Computed values

Crystal  Case  Functional  Remark  Result
quartz-type GeO2  aluminum–hafnium complex (AlGe–HfGe), charge 0, spin 1/2, about C1 symmetry, nucleus: Hf with 4 O at 1.91 to 2.03 Å, part of the defect, 2.03 Å from the atom with the most spin  DFT-HSE06  HSE06, which gave the structure, may spread the hole too far; the isotropic part lacks core polarization  ¹⁷⁷Hf principal hyperfine coupling constant (smallest in magnitude) -14.2 MHz; intermediate-magnitude principal value of the ¹⁷⁷Hf hyperfine tensor -27.0 MHz; principal component of A(¹⁷⁷Hf) with the largest absolute value -28.1 MHz
amorphous In-Ga oxide (In:Ga = 3:1)  O atom (bonded to 3 In; to 4 In without the defect; 3.31 Å from the defect) at interstitial H (charge -1; as a hydroxyl; nearest metals In at 2.6 Å, In at 2.6 Å, In at 2.9 Å, In at 3.2 Å and In at 3.5 Å)  LAK on r2SCAN geometries  such values missed their lab check; a learned potential made the glass; metals trap two of the electrons, and in HSE06 such forms are almost never as stable as charge +1  oxygen-17 quadrupolar coupling C_Q -4.65 MHz